| formula | space group | case | method | remark | result |
|---|---|---|---|---|---|
| PtBaNa$_{2}$O$_{4}$ | No. 119 | - | HSE | doubtful | calculated E$_{gap}$ 0.42 eV |
| SnH$_{4}$ | No. 15 | at 1 GPa | r2SCAN+D3(BJ) | - | average volume per atom 13.1 Å³/atom |
| ordered InAs$_{0.8}$Sb$_{0.2}$ | No. 44 | - | GGA-PBEsol | - | compression modulus 52 GPa |
| ordered ZnSi$_{0.75}$Ge$_{0.25}$N$_{2}$ | No. 1 | at 3 GPa | HSE | - | calculated E$_{gap}$ 4.68 eV |
| BiAs2PS6 | Pm | - | MS1 | doubtful: it includes the strain energy of another functional's geometry | formation enthalpy -0.07 eV atom⁻¹ |
| Mg$_{3}$LiRbO$_{4}$ | No. 8 | - | r²SCAN | - | electron effective mass m* 0.39 m_0 |
| Al$_{2}$InLi$_{3}$Se$_{6}$ | No. 82 | - | DD-r2SCANH | - | calculated lowest direct band-gap energy E$_{dir}$ 4.056 eV |
| Ni$_{2}$RhTi | No. 139 | - | DFT-LDA | - | average volume per atom 11.9 Å³/atom |
| PbSn$_{2}$GeSe$_{2}$Te$_{2}$ | No. 6 | (001) in-plane biaxial strain of +0.8% | r2SCAN+rVV10 | - | calculated E$_{gap}$ 0.49 eV |
| CaRuCoAs2 | I-4m2 | - | HSE | doubtful: it relaxed to a cell whose proportions differ from the given one's by over 8%; without LO-TO splitting | highest-frequency Γ mode without LO–TO splitting 304 cm⁻¹ |
| ordered Cs$_{0.5}$Rb$_{0.5}$CdAs | No. 99 | - | r2SCAN+rVV10 | - | calculated lowest direct band-gap energy E$_{dir}$ 0.651 eV |
| Ga$_{2}$Mg$_{2}$BaLi$_{2}$ | No. 166 | - | GGA-PBEsol | - | average volume per atom 23.6 Å³/atom |
| Au$_{7}$Ni | No. 225 | - | GGA-PBEsol | - | density of electronic states g(E) within roughly 0.2 eV on either side of the Fermi level 0.395 states/eV per atom |
| AgB | No. 139 | - | BLYP | - | average volume per atom 15.5 Å³/atom |
| NbCa$_{5}$O$_{6}$ | No. 12 | +1.2% strain applied along the [100] axis | GGA-PBEsol | without LO-TO splitting | highest-frequency Γ mode without LO–TO splitting 431 cm⁻¹ |
| WTe$_{2}$ | No. 160 | - | PBEsol on HSE06 bands + SOC | - | mean mobility of electrons over crystal directions at 300 K 202.4 cm2/V·s; electron mobility perpendicular to the c axis at 300 K 215.0 cm2/V·s; μ$_{n}$ (∥ c, T = 300 K) 177.2 cm2/V·s; electron mobility at 300 K averaged over directions in the strained plane 215.0 cm2/V·s; μ$_{n}$ (300 K, normal to strain plane) 177.1 cm2/V·s; direction-averaged hole drift mobility at 300 K 525.7 cm2/V·s |